Simulation summary

| formula | symmetry | theory | energy of formation [eV per atom] | measured |
|---|---|---|---|---|
| KInSe2 | C2/c | optB86b-vdW | -0.91 | - |
| B1 RbBr | - | revPBE | -1.76 | formation enthalpy -2.02 eV/atom (298 K) |
| antifluorite Li2Te | Fm-3m | PBE | -1.05 | formation enthalpy -355.64 kJ/mol (298.15 K) |
| orthorhombic Mo2C | - | optB86b-vdW | -0.17 | formation enthalpy -52.3 kJ/mol (orthorhombic, 298 K) |